Calculated properties

hybrid DFT (HSE06) predicts that Au2ZnSiSe4 (Pmn21, No. 31) has a density of 6.604 g/cm³, a mean distance to the nearest neighbour of 2.356 Å, a lattice constant a of 7.804 Å, a lattice constant b of 7.699 Å, a lattice constant c of 6.723 Å and a mean distance from Zn to its 6 nearest neighbours of 2.677 Å. DFT-PBEsol predicts that PbSn5SeS5 (P1) has a density of 5.890 g/cm³, a mean distance to the nearest neighbour of 2.843 Å, a lattice constant a of 7.102 Å, a lattice constant b of 7.102 Å, a lattice constant c of 7.113 Å and a mean distance from Se to its 6 nearest neighbours of 2.957 Å. DFT (r2SCAN) predicts that TaRhCuNi3 (R3m, No. 160) has a density of 12.00 g/cm³, a mean distance to the nearest neighbour of 2.461 Å, a lattice constant a of 4.686 Å, a lattice constant c of 11.43 Å, a mean distance from Ni to its 6 nearest neighbours of 2.340 Å and a mean distance from Cu to its 6 nearest neighbours of 2.336 Å. DFT (r2SCAN) gives Zr3CoRh2Cu3Si6 (F222) a density of 6.890 g/cm³, a mean distance to the nearest neighbour of 2.421 Å, a lattice constant a of 5.318 Å, a lattice constant b of 10.20 Å, a lattice constant c of 15.96 Å and a mean distance from Rh to its 8 nearest neighbours of 2.517 Å. hybrid DFT (HSE06) predicts that Rb4K2AsP (C2/m) has a density of 2.738 g/cm³, a mean distance to the nearest neighbour of 3.467 Å, a lattice constant a of 23.82 Å, a lattice constant b of 5.841 Å, a lattice constant c of 10.13 Å and a β of the conventional cell of 115.2 °. DFT (r2SCAN) predicts that HfZr3Co4Ni4Zn4 (P-43m, No. 215) has a density of 9.063 g/cm³, a mean distance to the nearest neighbour of 2.595 Å, a lattice constant a of 6.009 Å, a mean distance from Zr to its 8 nearest neighbours of 2.606 Å and a mean distance from Hf to its 8 nearest neighbours of 2.589 Å. DFT (r2SCAN) predicts that ordered Ru5Si0.5Ge0.5 (C2/m, No. 12) has a density of 11.27 g/cm³, a mean distance to the nearest neighbour of 2.604 Å, a lattice constant a of 7.529 Å, a lattice constant b of 7.536 Å, a lattice constant c of 6.062 Å and a β of the conventional cell of 107.8 °. hybrid DFT (HSE06) predicts that Mg3SnSTe2Se (Cm, No. 8) has a density of 4.709 g/cm³, a mean distance to the nearest neighbour of 2.729 Å, a lattice constant a of 13.48 Å, a lattice constant b of 4.050 Å, a lattice constant c of 7.298 Å and a β of the conventional cell of 99.02 °.